| Formula | Symmetry | System | Theory | Result |
|---|---|---|---|---|
| Fe2Pd2Al | R-3m | at the lattice parameters of Fe2Co2Al | DFT-LDA | net magnetization 0.92 μB/atom |
| SrO2 | Cmcm | -3% uniaxial strain along [100], other dimensions held | B3LYP | computed direct band gap 5.152 eV |